{"compound": "Sc5AsTe5", "space_group": "C2/m", "method": "Eliashberg theory (on r2SCAN's linear response, with PBEsol's spin-orbit correction)", "Sommerfeld coefficient γ in r2SCAN, with any correction for spin-orbit coupling [mJ/(mol K²)]": 13.73, "superconducting temperature by anisotropic Eliashberg theory in r2SCAN, with any correction for spin-orbit coupling [K]": 0.0, "electron-phonon coupling λ": 0.24, "superconducting temperature by isotropic Eliashberg theory in r2SCAN, with any correction for spin-orbit coupling [K]": 0.0, "product of λ and the phonons' mean square energy in r2SCAN, with any correction for spin-orbit coupling [meV²]": 89, "logarithmic mean energy of the phonons that couple in r2SCAN, with any correction for spin-orbit coupling [meV]": 15.8}